DFT results

PET-OMAD-S (machine-learned potential) gives cubic Sn3PbS4 (Pm-3m) (remark: doubtful: the cell and its end members may not have kept one structure) an energy relative to the composition-weighted average of PbS and SnS in their Fm-3m forms of 2.896 meV atom⁻¹.
MACE-MPA-0 (machine-learned potential) gives tetragonal SnPbS2 (P4/mmm) (remark: doubtful: the cell and its end members may not have kept one structure) an energy relative to the composition-weighted average of PbS and SnS in their Fm-3m forms of 4.829 meV atom⁻¹.
DFT-PBEsol gives cubic SnPb3S4 (Pm-3m) (remark: doubtful: the cell and its end members may not have kept one structure) an energy relative to the composition-weighted average of PbS and SnS in their Fm-3m forms of 5.850 meV atom⁻¹.